DFT results

We ran DFT-PBEsol on the (100) surface of LaY2In [I-4m2] (7.1 Å film) and found that its E_surf is 1.0 J/m². We ran DFT-PBEsol on the (100) surface plane of zirconium chromium nitride (Zr3Cr2N5) [No. 12] (film thickness 8.8 Å) and found that its work function φ is 4.4 eV. We ran DFT-PBEsol on the neutral Ac_i defect in AcMnOTe2 [No. 12] (30 atoms/cell) (remark: not the ground state) and found that its D(E) averaged from about 0.4 eV below to about 0.4 eV above EF is 0.518 states/eV per atom, its spin polarisation near the Fermi level is -16.27 %, its total spin moment ms of the cell is 23.14 μB and its maximum local spin moment is 3.778 μB. We ran optB86b-vdW on Fe substituting for Co (site 6 of 6) in Co3Pd2 [P3m1] (16.7% Fe) and found that its D(E) averaged from about 0.4 eV below to about 0.4 eV above EF is 0.961 states/eV per atom, its spin polarisation near the Fermi level is -54.71 %, its total spin moment ms of the cell is 12.57 μB and its maximum local spin moment is 2.805 μB.